First-principles data

* Li7AuN2 (Cmmm), neutral Au vacancy defect (v_Au), supercell of 40 atoms: PBEsol (remark: doubtful) net magnetic moment of the simulation cell (spin only) 0.481 μ_B, maximum spin magnetic moment on a single atom 0.014 μ_B
* PdSnS4 (C2/m), P substituting for S (next to 1 Pd and 2 Sn), 1 in 36: r²SCAN+D3(BJ) (remark: doubtful: the moment doesn't fit the electron count, so bands are partly filled on this k-mesh) net magnetic moment of the simulation cell (spin only) 0.750 μ_B, maximum spin magnetic moment on a single atom 0.263 μ_B
* Cd2Zn4S3Se3 (P3m1), Sb substituting for S (Sb_S) (site 1 of 3), 1/12 substitution: AM05 (remark: doubtful: the moment doesn't fit the electron count, so bands are partly filled on this k-mesh) net magnetic moment of the simulation cell (spin only) 0.544 μ_B, maximum spin magnetic moment on a single atom 0.205 μ_B
* InTe (I4/mcm), Gd substituting for In (4-fold site), 1 in 16: PBEsol+SOC (remark: doubtful) net magnetic moment of the simulation cell (spin only) 6.885 μ_B, maximum spin magnetic moment on a single atom 6.701 μ_B, maximum on-site orbital magnetic moment (absolute value) 0.162 μ_B